First-principles data

formula, case, theory, remark, mean phonon relaxation rate due to defect scattering at 1 THz [ns⁻¹], mean phonon relaxation rate due to defect scattering at 1.5 THz [ns⁻¹], mean phonon relaxation rate due to defect scattering at 2 THz [ns⁻¹], mean phonon relaxation rate due to defect scattering at 3 THz [ns⁻¹], mean phonon relaxation rate due to defect scattering at 4 THz [ns⁻¹], mean phonon relaxation rate due to defect scattering at 6 THz [ns⁻¹]
zincblende aluminum monophosphide, "Ta_{Al} center, N_defect = 1e20 cm^-3, charge state +2, free-carrier scattering omitted", HSE06 (partly with r²SCAN force constants) + T-matrix and Boltzmann transport, "the same calculation in r2SCAN missed its lab check on dopants that give free carriers; the defect's scattering is probably a little low; from a small supercell, whose images affect the defect strongly", 1.8, 18, 250, 140, 120, 110